Simulation summary

Ru(0001) with one fcc-bound H atom per top-layer Ru atom, surface Ru atom (bonded to 2 H and 9 Ru; level with the adsorbate-free surface's top heavy atom) beside reacted Sn(NMe2)4 (split into C6H18N3Sn (on Ru) and C2H7N (with H from the slab, with no bond to the surface)), adsorbed at an areal density of 0.99/nm²; r2SCAN on r2SCAN+rVV10 geometries (remark: other products may be lower); net Bader charge of the ruthenium atom in the ground state: 0.12 e; final-state partial charge on Ru from Bader analysis, including the charge of the core hole: -0.19 e
bare RuAl(110), surface Ru atom (bonded to 6 Al and 4 Ru, and to Cl of the adsorbate; 0.2 Å above the adsorbate-free surface's top heavy atom; one of 3 alike) beside intact adsorbed SnCl4, coverage 1.00 per nm²; r2SCAN on r2SCAN+rVV10 geometries (remark: partly dissociated, with a bond stretched by over 18%; at best metastable, as a reacted form is lower); net Bader charge of the ruthenium atom in the ground state: -1.41 e; final-state partial charge on Ru from Bader analysis, including the charge of the core hole: -1.30 e; initial-state Ru 3d5/2 CLS range over like atoms (max − min): 0.05 eV